Computed values

Within rev-vdW-DF2, ordered GeSe0.625S0.375 (Cm, monoclinic) is found to have a density of states within about 0.4 eV of the Fermi level of 0.089 states/eV per atom and an energy of mixing from GeS and GeSe in the P3m1 structure of 4.961 meV/atom.